Simulation summary

[LDA] MoWTe4 [P-6m2, no. 187], biaxially strained by +2% in the (0001) plane: hole mass (harmonic mean over directions) = 1.197 m_e
[r2SCAN] W2SSe3, 2D sheet, ε_yy = +3%, other strain components zero, y in-plane and ⊥ shortest lattice vector (remark: doubtful): hole mass (harmonic mean over directions) = 2.198 m_e
[r2SCAN] Ta4Li2O11 [R-3c, no. 167]: hole mass (harmonic mean over directions) = 1.375 m_e
[PBEsol] ZrHfGe2O8 [P2, no. 3] (remark: doubtful): hole mass (harmonic mean over directions) = 1.617 m_e
[PBEsol] PbS [Fm-3m, no. 225], using the BaS cell parameters: hole mass (harmonic mean over directions) = 0.254 m_e [measured: unstrained PbS (halite, Fm-3m): hole mass 0.1 m_e (density-of-states)]
[r2SCAN] Zn2Pb3Mg3S8 [C2/m, no. 12]: hole mass (harmonic mean over directions) = 0.384 m_e
[PBE] GeZn6O7 [C2/m, no. 12]: hole mass (harmonic mean over directions) = 1.106 m_e
[LDA] Sn2GeSiN4 [Pmc21, no. 26] (remark: doubtful): hole mass (harmonic mean over directions) = 0.423 m_e
[PBEsol] WGePbO6 [P2, no. 3], under an applied pressure of 1 GPa: hole mass (harmonic mean over directions) = 2.446 m_e
[PBE] SnTiPb2O6 [P4mm, no. 99]: hole mass (harmonic mean over directions) = 0.636 m_e
[SCAN] wurtzite MgO, under an applied pressure of 1.5 GPa: hole mass (harmonic mean over directions) = 0.907 m_e
[LDA] SnHfO4 [Pmma, no. 51], biaxially strained by -4.5% in the (100) plane: hole mass (harmonic mean over directions) = 3.353 m_e
[LDA] GeSi2O6 [C2, no. 5], uniaxial strain ∥ [100]: +0.8% (remark: doubtful): hole mass (harmonic mean over directions) = 3.061 m_e
[rVV10] Ge4SSe2Te [Pm, no. 6]: hole mass (harmonic mean over directions) = 0.481 m_e, shear modulus (Hill average) = 13.62 GPa, Young's modulus (Hill average) = 34.98 GPa, Poisson's ratio (Hill average) = 0.284
[PBEsol] MgSiO3 [C2/m, no. 12], uniaxial strain ∥ [010]: +2.25%: hole mass (harmonic mean over directions) = 2.551 m_e, energy relative to the unstrained cell = 4.598 meV/atom, uniaxial stress, positive in tension = 6.400 GPa
[PBEsol] CaF2 [Fm-3m, no. 225], under an applied pressure of 2.5 GPa: hole mass (harmonic mean over directions) = 1.865 m_e
[GLLB-SC] HfGeO4 [I41/a], -1.5% uniaxial strain along [100]: hole mass (harmonic mean over directions) = 1.483 m_e
[PBE] Al4Bi2O9 [Pbam, no. 55], uniaxial strain ∥ [010]: +2% (remark: doubtful): hole mass (harmonic mean over directions) = 2.232 m_e
[PBE+D3(BJ)] In2Ga2SSe3 [R3m]: hole mass (harmonic mean over directions) = 0.157 m_e
[LDA] SnGeO2 [P4mm, no. 99]: hole mass (harmonic mean over directions) = 1.339 m_e
[PBEsol] GeAsO3 [Fm-3m, no. 225]: hole mass (harmonic mean over directions) = 0.968 m_e
[PW91+U] TiSiO4 [Cmmm, no. 65]: hole mass (harmonic mean over directions) = 1.708 m_e, shear modulus (Hill average) = 144.8 GPa, Young's modulus (Hill average) = 361.5 GPa
[r2SCAN] MgLiRbF4 [P4/mmm, no. 123], under an applied pressure of 4 GPa (remark: doubtful): hole mass (harmonic mean over directions) = 3.456 m_e
[PBEsol] InScO3 [Cc, no. 9], using the ScBiO3 cell parameters (remark: doubtful): hole mass (harmonic mean over directions) = 1.620 m_e